Crystal	Symmetry	Case	Theory	Remark	Result
4H-SiC	P63mc	vacancy on the Si sublattice, 4H, hexagonal silicon site, +2 charge state, defect density 1e20 cm⁻³, electron-phonon scattering neglected	HSE06 (partly with r2SCAN force constants) + T-matrix and Boltzmann transport	the same calculation in r2SCAN missed its lab check on dopants that give free carriers; the defect's scattering is probably a little low; the change in the bonds probably reaches beyond the atoms calculated; from a small supercell, whose images affect the defect strongly; a lower structure may have been missed; this charge state may not be the stable one	300 K lattice thermal conductivity k⊥c 139 W/(m K); lattice thermal conductivity along the c axis at 300 K 127 W/(m K)
protonolysis reaction RhCl(CO)2(g) + HCOOH(g) → Rh(HCOO)(CO)2(g) + HCl(g)	-	-	CCSD(T)//ωB97X-D3(BJ)	the same calculation in ωB97M-V missed its lab check on transition metals' reaction enthalpies	ΔH_rxn at 298 K -40.9 kJ/mol